We ran HSE06-D3(BJ)//r2SCAN+rVV10 on trimethoxy(propyl)silane adsorbed on Cu2O(100) with 5.6 bridging OH per nm² (a model of copper's native oxide) (1.43 nm² cell) (remark: not checked against measurements) and found that its ΔE_ads for the molecularly adsorbed state (negative = stable) is -1.20 eV.

We ran rev-vdW-DF2//r2SCAN+rVV10 on acetic acid adsorbed on bare W(110) (1.13 nm² cell) (remark: this method missed its lab check on desorption; the adsorbed molecule has a nearly broken bond) and found that its ΔE_ads for the molecularly adsorbed state (negative = stable) is -1.82 eV.

We ran ωB97M-V//r2SCAN+rVV10 on benzenethiol adsorbed on amorphous Si3N4 with 4.3 NH2 and 4.3 NH per nm² (1.16 nm² cell) (remark: not checked against measurements; one patch of a glass that a learned potential made; the slab has a lower form) and found that its ΔE_ads for the molecularly adsorbed state (negative = stable) is -0.85 eV.

We ran r2SCAN+rVV10 on tricarbonyl(cycloheptatriene)molybdenum adsorbed on a full inhibitor layer of (dimethylamino)trimethylsilane (bound by SiMe3(NMe2) + H* → SiC3H9* + C2H7N; 2.8 per nm²) on amorphous SiO₂ surface with an OH density of 4.1 nm⁻² (simulation cell cross-section 1.45 nm²) (remark: not checked against measurements; one patch of a glass that a learned potential made; the slab has a lower form) and found that its ΔE_ads for the molecularly adsorbed state (negative = stable) is -0.62 eV.